Simulation summary

Q: What does rigid-ion Morse (force field) give for MgZn4O5 (R3m) (+3% biaxial strain in the (0001) plane)?
A: The energy relative to the unstrained cell is 15.63 meV/atom and the mean in-plane stress, positive in tension is 6.920 GPa.

Task: estimate the rev-vdW-DF2 result for hafnium titanium silicide (HfTiSi2) (Pmc2_1, orthorhombic).
Answer: calculated band gap 0.00 eV